wurtzite gallium mononitride, scandium–manganese defect pair (Sc_Ga–Mn_Ga), charge -1, spin 5/2, about Cs symmetry, nucleus: Ga with 4 N at 1.90 to 1.96 Å, 3.18 Å from the atom with the most spin, mean of 2 alike by PBEsol on HSE06 geometries (remark: the isotropic part lacks core polarization) → ⁶⁹Ga isotropic hyperfine coupling 11.5 MHz, axial hyperfine coupling constant b of ⁶⁹Ga (with A∥ = a + 2b) 0.57 MHz
β-gallium sesquioxide, silicon–lithium defect pair (Si_Ga–Li_Ga), charge +1, spin 1, on the Ga site with 4 O at a mean 1.84 Å and the Ga site with 4 O at a mean 1.84 Å, about C1 symmetry, nucleus: Ga with 6 O at 1.91 to 2.09 Å, 2.0 Å from the atom with the most spin by DD-PBE0 on HSE06 geometries (remark: the isotropic part lacks core polarization) → ⁶⁹Ga isotropic hyperfine coupling -37.2 MHz, axial hyperfine coupling constant b of ⁶⁹Ga (with A∥ = a + 2b) -0.35 MHz